DFT results

* Al8Fe2Mn2Y in Fmmm, #69, double counting: fixed, bands: pbesol, kelvin: 600: PBEsol+DMFT at 600 K with a fixed double counting proportion of states on the magnetic ions at the poorer edge of the DMFT band gap, defined as 0 if the gap is absent or set by a broad band 0.00 %
* CoPd3Se in P2_1, #4, j: 0.45, double counting: fixed, bands: pbesol, kelvin: 600: PBEsol+DMFT at 600 K with J = 0.45 eV and a fixed double counting proportion of states on the magnetic ions at the poorer edge of the DMFT band gap, defined as 0 if the gap is absent or set by a broad band 0.00 %